First-principles data

[r2SCAN] amorphous phase of In-Ga-Zn-O with 10:1:1 cation stoichiometry, O atom (neighbours In at 2.15 Å (which has 5 O), In at 2.16 Å (6 O), In at 2.19 Å (4 O), In at 2.34 Å (6 O); 3.18 Å from the defect) at an O vacancy (charge +1; the missing O was bonded to 4 In; nearest metals In at 2.2 Å, In at 2.2 Å, In at 2.3 Å, In at 2.3 Å and In at 3.4 Å) (remark: not checked against measurements; a learned potential made the glass; it may ionize in a larger cell; this form is never the stable one in HSE06): isotropic ¹⁷O hyperfine coupling = -44.8 MHz, principal ¹⁷O hyperfine value (smallest in size) = -37.2 MHz, principal ¹⁷O hyperfine value (middle in size) = -37.6 MHz, principal ¹⁷O hyperfine value (largest in size) = -59.7 MHz
[HSE06 on r2SCAN geometries] amorphous InGaZnO4 (cooled at 270 K/ps), O atom (neighbours Ga at 1.85 Å (which has 4 O), In at 2.11 Å (5 O), In at 2.21 Å (6 O); 2.43 Å from the defect) at interstitial H (charge 0; as H on metal; nearest metals Zn at 1.7 Å, In at 2.1 Å, Ga at 2.7 Å, Zn at 2.8 Å and Ga at 3.0 Å) (remark: a learned potential made the glass; the structure isn't a minimum in HSE06; this form is never the stable one in HSE06): isotropic ¹⁷O hyperfine coupling = -21.5 MHz, principal ¹⁷O hyperfine value (smallest in size) = 9.0 MHz, principal ¹⁷O hyperfine value (middle in size) = 9.5 MHz, principal ¹⁷O hyperfine value (largest in size) = -82.9 MHz
[HSE06 on r2SCAN geometries] amorphous phase of In-Ga-Zn-O with 3:1:2 cation stoichiometry, O atom (neighbours Zn at 2.02 Å (which has 5 O), Zn at 2.06 Å (5 O), In at 2.11 Å (4 O), In at 2.16 Å (6 O); 2.62 Å from the defect) at interstitial H (charge 0; as H on metal; nearest metals Zn at 1.9 Å, In at 2.0 Å, Ga at 2.6 Å, In at 2.9 Å and Zn at 3.0 Å) (remark: a learned potential made the glass; the structure isn't a minimum in HSE06; this form is never the stable one in HSE06): isotropic ¹⁷O hyperfine coupling = -14.8 MHz, principal ¹⁷O hyperfine value (smallest in size) = 8.7 MHz, principal ¹⁷O hyperfine value (middle in size) = 9.4 MHz, principal ¹⁷O hyperfine value (largest in size) = -62.6 MHz
[r2SCAN] amorphous In-Zn oxide (In:Zn = 5:1), O atom (neighbours In at 2.10 Å (which has 5 O), In at 2.12 Å (5 O), In at 2.15 Å (6 O); 2.96 Å from the defect) at an O vacancy (charge +1; the missing O was bonded to 3 In; nearest metals In at 1.9 Å, In at 2.0 Å, In at 2.1 Å, In at 3.5 Å and In at 3.8 Å) (remark: not checked against measurements; a learned potential made the glass; it may ionize in a larger cell; this form is never the stable one in HSE06): isotropic ¹⁷O hyperfine coupling = -36.6 MHz, principal ¹⁷O hyperfine value (smallest in size) = -28.3 MHz, principal ¹⁷O hyperfine value (middle in size) = -28.6 MHz, principal ¹⁷O hyperfine value (largest in size) = -52.8 MHz
[HSE06 on r2SCAN geometries] amorphous In-Ga-Zn oxide (In:Ga:Zn = 1:1:2), O atom (neighbours Ga at 1.89 Å (which has 4 O), Zn at 1.97 Å (3 O), Zn at 2.13 Å (4 O), In at 2.60 Å (6 O); 3.42 Å from the defect) at an O vacancy (charge +1; the missing O was bonded to 1 In, 1 Ga and 2 Zn; nearest metals Zn at 1.9 Å, Zn at 1.9 Å, In at 2.2 Å, Ga at 2.9 Å and Ga at 3.6 Å) (remark: not checked against measurements; a learned potential made the glass; it may ionize in a larger cell; this form is never the stable one in HSE06): isotropic ¹⁷O hyperfine coupling = -29.1 MHz, principal ¹⁷O hyperfine value (smallest in size) = -21.2 MHz, principal ¹⁷O hyperfine value (middle in size) = -21.6 MHz, principal ¹⁷O hyperfine value (largest in size) = -44.4 MHz
[HSE06 on r2SCAN geometries] amorphous phase of In-Ga-Zn-O with 1:2:1 cation stoichiometry, O atom (neighbours Ga at 1.86 Å (which has 5 O), Zn at 1.96 Å (4 O), In at 2.29 Å (5 O); H at 2.18 Å; 2.18 Å from the defect) at interstitial H (charge 0; as H on metal; nearest metals Zn at 1.9 Å, Ga at 2.7 Å, Ga at 3.0 Å, Ga at 3.2 Å and Zn at 3.4 Å) (remark: a learned potential made the glass; the structure isn't a minimum in HSE06; this form is never the stable one in HSE06): isotropic ¹⁷O hyperfine coupling = -64.0 MHz, principal ¹⁷O hyperfine value (smallest in size) = -38.0 MHz, principal ¹⁷O hyperfine value (middle in size) = -38.0 MHz, principal ¹⁷O hyperfine value (largest in size) = -115 MHz
[r2SCAN] amorphous In-Ga-Zn oxide (In:Ga:Zn = 1:3:6), O atom (neighbours Ga at 1.82 Å (which has 4 O), Zn at 1.92 Å (2 O), In at 2.07 Å (5 O); 3.2 Å from the defect) at an O vacancy (charge +1; the missing O was bonded to 1 Ga and 3 Zn; nearest metals Zn at 1.7 Å, Zn at 1.7 Å, Zn at 2.5 Å, Ga at 2.8 Å and Zn at 3.1 Å) (remark: not checked against measurements; a learned potential made the glass; this form is never the stable one in HSE06): isotropic ¹⁷O hyperfine coupling = -48.5 MHz, principal ¹⁷O hyperfine value (smallest in size) = -40.7 MHz, principal ¹⁷O hyperfine value (middle in size) = -41.1 MHz, principal ¹⁷O hyperfine value (largest in size) = -63.8 MHz
[LAK on r2SCAN geometries] amorphous Ga-Zn oxide (Ga:Zn = 5:1), O atom (neighbours Ga at 1.84 Å (which has 3 O), Ga at 1.85 Å (4 O), Zn at 2.05 Å (5 O); 3.24 Å from the defect) at an O vacancy (charge +1; the missing O was bonded to 2 Ga and 1 Zn; nearest metals Ga at 1.8 Å, Zn at 2.0 Å, Ga at 2.7 Å, Ga at 3.2 Å and Ga at 3.7 Å) (remark: not checked against measurements; a learned potential made the glass; this form is never the stable one in HSE06): isotropic ¹⁷O hyperfine coupling = -39.8 MHz, principal ¹⁷O hyperfine value (smallest in size) = -30.9 MHz, principal ¹⁷O hyperfine value (middle in size) = -31.1 MHz, principal ¹⁷O hyperfine value (largest in size) = -57.5 MHz
[LAK on r2SCAN geometries] Ga2O3 (amorphous), O atom (neighbours Ga at 1.83 Å (which has 4 O), Ga at 1.84 Å (4 O), Ga at 1.89 Å (3 O); 2.89 Å from the defect) at an O vacancy (charge +1; the missing O was bonded to 3 Ga; nearest metals Ga at 1.8 Å, Ga at 1.8 Å, Ga at 2.8 Å, Ga at 3.1 Å and Ga at 3.6 Å) (remark: not checked against measurements; a learned potential made the glass; this form is never the stable one in HSE06): isotropic ¹⁷O hyperfine coupling = -84.0 MHz, principal ¹⁷O hyperfine value (smallest in size) = -75.0 MHz, principal ¹⁷O hyperfine value (middle in size) = -75.0 MHz, principal ¹⁷O hyperfine value (largest in size) = -102 MHz
[LAK on r2SCAN geometries] amorphous phase of In-Ga-Zn-O with 2:1:3 cation stoichiometry, O atom (neighbours Zn at 2.03 Å (which has 4 O), Zn at 2.09 Å (4 O), In at 2.20 Å (4 O), In at 2.20 Å (6 O); 4.89 Å from the defect) at an O vacancy holding one H (charge 0; as H on metal; the missing O was bonded to 2 In and 1 Zn; nearest metals Zn at 1.8 Å, In at 2.1 Å, In at 2.3 Å, In at 3.4 Å and Zn at 3.4 Å) (remark: not checked against measurements; a learned potential made the glass; it may ionize in a larger cell; this form is never the stable one in HSE06): isotropic ¹⁷O hyperfine coupling = -57.8 MHz, principal ¹⁷O hyperfine value (smallest in size) = -47.6 MHz, principal ¹⁷O hyperfine value (middle in size) = -48.2 MHz, principal ¹⁷O hyperfine value (largest in size) = -77.6 MHz
[r2SCAN] amorphous phase of In-Ga-Zn-O with 3:1:1 cation stoichiometry, O atom (neighbours Zn at 2.08 Å (which has 4 O), In at 2.12 Å (5 O), In at 2.16 Å (4 O), In at 2.19 Å (6 O); 2.91 Å from the defect) at an O vacancy (charge +1; the missing O was bonded to 3 In and 1 Ga; nearest metals Ga at 1.7 Å, In at 2.2 Å, In at 2.5 Å, In at 2.9 Å and In at 3.4 Å) (remark: not checked against measurements; a learned potential made the glass; this form is never the stable one in HSE06): isotropic ¹⁷O hyperfine coupling = -41.0 MHz, principal ¹⁷O hyperfine value (smallest in size) = -30.3 MHz, principal ¹⁷O hyperfine value (middle in size) = -30.5 MHz, principal ¹⁷O hyperfine value (largest in size) = -62.2 MHz
[LAK on r2SCAN geometries] a-In-Ga-O (cation ratio In:Ga = 3:1), O atom (neighbours In at 2.02 Å (which has 4 O), In at 2.10 Å (6 O), In at 2.12 Å (4 O); 3.11 Å from the defect) at an O vacancy (charge +1; the missing O was bonded to 3 In and 1 Ga; nearest metals In at 2.1 Å, In at 2.1 Å, Ga at 2.4 Å, In at 2.6 Å and In at 3.6 Å) (remark: not checked against measurements; a learned potential made the glass; it may ionize in a larger cell; this form is never the stable one in HSE06): isotropic ¹⁷O hyperfine coupling = -45.6 MHz, principal ¹⁷O hyperfine value (smallest in size) = -38.4 MHz, principal ¹⁷O hyperfine value (middle in size) = -38.7 MHz, principal ¹⁷O hyperfine value (largest in size) = -59.9 MHz